DFT results

| Formula | Symmetry | Theory | avg. distance from Hf to its 6 NNs [Å] |
|---|---|---|---|
| triclinic HfSnGeSiO8 | P-1 | PBE | 2.069 |